Computed values

formula & system & functional & effective coordination number of lanthanum & mean bond distance of La to its bonded neighbours [Å] & effective coordination number of hafnium & mean bond distance of Hf to its bonded neighbours [Å] & effective coordination number of tantalum & mean bond distance of Ta to its bonded neighbours [Å] \\
\hline
antipolar Pbca phase of HfO2 with La and Ta substituted on 6.25% and 6.25% of the cation sites, respectively & in-plane lattice fixed to the polar phase's (001) plane at -2% biaxial strain, most stable orientation of this phase, one Hf28La2Ta2O64 special quasirandom structure & r2SCAN+rVV10 & 6.9 & 2.370 & 6.8 & 2.136 & 6.7 & 2.052 \\